Task: estimate the r2SCAN+rVV10 result for Cu_5/Si(100)-p(2×2), clean, asymmetric dimers (lowest heaped or upright form) (remark: an atom lies within the surface).
Answer: minimum intra-cluster Cu-Cu bond length 2.37 angstrom, nearest-neighbor distance to a surface Si atom 2.34 angstrom, μ_spin(cluster), Hirshfeld 0.0 μ_B and E_adh (vs. isolated cluster at its as-adsorbed geometry, positive if bound) 10.45 eV

Task: estimate the r2SCAN+rVV10 result for an F atom (bonded to Si; one of 4 alike) of gaseous silicon tetrafluoride (SiF4) (isolated molecule).
Answer: length of the F–Si bond 1.56 angstrom

Task: estimate the ωB97M-V//ωB97X-D3(BJ) result for the gas-phase EI fragmentation TiHCl₂ + e⁻ → [TiHCl]⁺ + Cl + 2e⁻ (remark: not checked against measurements).
Answer: thermodynamic threshold (T = 0 K) 12.39 eV

Task: estimate the rev-vdW-DF2 result for the reaction of adsorbed Ru(CH₃CH(CH₂)CH₃)Cl₃ with adsorbed H to give adsorbed RuCl₃ and CH₃CH(CH₃)CH₃ on Al-terminated RuAl(100) (remark: this method missed its lab check; a lower minimum lies just before the saddle).
Answer: reaction barrier referenced to the separately adsorbed reactants 0.37 eV

Q: What does r2SCAN give for interstitial hydrogen in amorphous indium zinc oxide (In:Zn = 5:1) (charge -1, as a hydroxyl whose O is bonded to In at 2.22 Å, In at 2.29 Å, In at 2.40 Å, with the next O 2.27 Å from H) (remark: a learned potential made the glass; this method's wavenumbers just missed their lab check)?
A: The harmonic O–H stretch wavenumber is 3608 cm⁻¹, the O-H bond length is 0.972 angstrom and the Bader atomic charge of H is 0.55 e.

Task: estimate the LAK on r2SCAN geometries result for P-4m2 Si₃Ge with 3.8×10²⁰ Sb atoms/cm³ occupying 3.12% of the Ge positions (ordered alloy, periodic array of neutral dopants, at the undoped r2SCAN lattice, no spin-orbit coupling) (remark: the same calculation in HSE06 missed its lab check; the sampled k-points may miss some valleys).
Answer: optical mass of the pristine host at the same free-electron density with compensating jellium 0.440 m0 and unscreened plasma frequency of the undoped host with the same number of electrons in a jellium background 1.09 eV

Q: What does r2SCAN give for an O atom (neighbours Ga at 1.86 Å (which has 4 O), Ga at 1.98 Å (5 O), In at 2.23 Å (5 O), In at 2.26 Å (5 O); 2.31 Å from the defect) at an O vacancy holding one H (charge +1; as H on metal; the missing O was bonded to 3 In; nearest metals In at 1.9 Å, In at 2.2 Å, In at 2.3 Å, Ga at 2.9 Å and Ga at 3.5 Å) in InGaZnO₄ (amorphous, quench rate = 3 K/ps) (remark: such values missed their lab check; a learned potential made the glass)?
A: The C_Q (e²qQ/h) of ¹⁷O is -1.83 MHz and the quadrupole asymmetry parameter η is 0.39.

Q: What does r2SCAN+rVV10 give for wurtzite AlN with Zn on 16.7% of the cation sites and Zr on 16.7% of the cation sites (stress-free, one quasi-random Al32Zn8Zr8N48 cell, single domain) (remark: this method missed its lab check)?
A: The piezoelectric charge constant d33 is 12.3 pm/V, the piezoelectric charge constant d31 is -4.8 pm/V, the piezoelectric charge constant d15 is -3.5 pm/V and the thin-film piezoelectric coefficient d33,f along c, substrate-clamped is 7.85 pm/V.

Q: What does PBEsol give for Ag_6 cluster on α-cristobalite SiO₂(101) with 4.9 single silanols per nm² (lowest form found, unreacted with the surface) (remark: the same calculation in r2SCAN+rVV10 missed its lab check; a cluster changed between flat and heaped in this method; the flat form isn't level)?
A: The binding energy per atom relative to isolated adatoms (positive = bound) is 1.55 eV, the adatom detachment energy (one atom, final state an isolated adatom) is 2.39 eV, the E/atom above the bulk metal is 1.31 eV, the E_b = (E_slab + n E_atom − E_cluster/slab)/n is 1.78 eV, the energy to split into supported clusters of 4 and 2 atoms is 1.80 eV and the energy to split into supported clusters of 3 and 3 atoms is 2.79 eV.

Q: What does rev-vdW-DF2 give for Sb in place of one Si atom 0.6 Å below the Ni-terminated δ-Ni2Si(100) surface (axes b < a < c, Sb relaxes off the site)?
A: The Sb height above the topmost atoms of the clean surface is 0.49 angstrom, the off-center displacement of Sb is 1.10 angstrom, the distance from the antimony atom to its nearest nickel neighbor is 2.46 angstrom, the Bader net atomic charge Q(Sb) is 0.18 e and the maximum displacement of the host atoms is 0.24 angstrom.

Task: estimate the rev-vdW-DF2 result for the reaction CHC* + O* → C2* + OH* on the Ru(101̄5) surface (remark: a lower path, on which other bonds change too, may exist).
Answer: d_TS(C-H), breaking bond 1.38 angstrom, r(H···O) of the newly forming bond in the transition structure 1.31 angstrom, ν_imag of the transition state (magnitude, slab frozen) 1649 cm⁻¹, net Bader charge on the adsorbate in the activated complex -1.45 e and ZPVE correction to the forward barrier height -0.12 eV

Task: estimate the ωB97M-V//ωB97X-D3(BJ) result for the gas-phase dissociation SiMeCl⁺ → SiCl + CH3⁺ (remark: not checked against measurements).
Answer: E_diss at 0 K 4.37 eV